Crystal	Symmetry	Theory	Volume per atom [Å^3/atom]
beryllium copper sulfide BeCu₄S₅	R3m, no. 160	r2SCAN	16.7